First-principles data

We ran HSE12s on a Sn substitutional on Si (SnSi) in MgLaRhSi2 (I-4m2) (1 out of 10) and found that its D(E) averaged from about 0.4 eV below to about 0.4 eV above EF is 0.354 states/eV per atom.
When Rb2PdF6 (111) (Fm-3m) (19.8 Å thick) is calculated with hybrid DFT (HSE06), the calculated minimum direct band gap is 4.743 eV.
When a Lu substitutional on La (LuLa) (next to 3 As, 2 Bi and 1 Te) in La6BiAs3Te2 (P-1) (1 out of 18) is calculated with r2SCAN+SOC, the D(E) averaged from about 0.4 eV below to about 0.4 eV above EF is 0.378 states/eV per atom.
We ran DFT-PBEsol on WMo2O6 (P42/mnm) and found that its D(E) averaged from about 0.4 eV below to about 0.4 eV above EF is 0.354 states/eV per atom, its polycrystalline shear modulus in the Voigt-Reuss-Hill approximation is 147.2 GPa, its aggregate Young's modulus Y (VRH) is 378.1 GPa, its second-order elastic constant C11 is 434.1 GPa, its second-order elastic constant C12 is 325.8 GPa and its second-order elastic constant C13 is 167.5 GPa.
We ran hybrid DFT (HSE06) on an In substitutional on Ge (InGe) in beta-molybdenum digermanide (1 out of 18) and found that its D(E) averaged from about 0.4 eV below to about 0.4 eV above EF is 0.207 states/eV per atom.
We ran DFT-PBEsol on Ba3Sc2Bi4 (110) (C2/m) (13.8 Å thick) and found that its surface energy γ is 0.56 J m-2.
When the (11-20) surface of Hg3S2Se (P3m1) (4.2 Å film) is calculated with WC, the ionization energy is 5.41 eV.
We ran HSE06+D3(BJ) on an As substitutional on Se (AsSe) (site 2 of 2) in Ti3S4Se2 (P3m1) (1 out of 8) and found that its D(E) averaged from about 0.4 eV below to about 0.4 eV above EF is 0.137 states/eV per atom.
When the (110) surface of Zr2Pt2AlBi (I-42d) (11.2 Å film) is calculated with HISS+SOC, the conduction band minimum below the vacuum level is 3.92 eV.
We ran vdW-DF2 on a Se substitutional on Cu (SeCu) (site 2 of 2) in BaCu3O4 (Cmmm) (1 out of 12) (remark: doubtful: the moment doesn't fit the electron count, so bands are partly filled on this k-mesh) and found that its total spin magnetic moment of the cell is 2.46 Bohr magnetons and its highest spin moment of any atom is 0.452 Bohr magnetons.
When an In substitutional on Mg (InMg) (14-fold site) in Mg4Zn3 (P6/mmm) (1 out of 24) is calculated with hybrid DFT (HSE06), the D(E) averaged from about 0.4 eV below to about 0.4 eV above EF is 0.275 states/eV per atom.
When a Sb substitutional on Te (SbTe) in Cu3NbSe3Te (R3m) (1 out of 4) is calculated with hybrid DFT (HSE06) (remark: doubtful: it includes the strain energy of another functional's geometry), the substitutional energy is 2.00 eV.